DFT results

[GGA-PBE] orthorhombic NbTaLi2O6 (Amm2): formation energy from the elements = -2.52 eV per atom
[optB88-vdW] hexagonal CuCaP (P63/mmc), Pb_Cu defect, substituted fraction x = 1/8 (remark: doubtful: it includes the strain energy of another functional's geometry): substitutional energy = 2.83 eV
[GGA-PBE] rhombohedral Zr3HfY4O14 (R-3m): me* = 0.71 mₑ
[GGA-PBEsol] arsenopyrite-type cobalt diantimonide: formation energy from the elements = -0.23 eV per atom [expt.: formation enthalpy = -54 kJ/mol, or -0.187 eV/atom (298 K)]